When ScTiCu4Al2 in P4/mmm is calculated with PET-OMat-S (machine-learned potential), the ΔH_f is -0.37 eV/atom.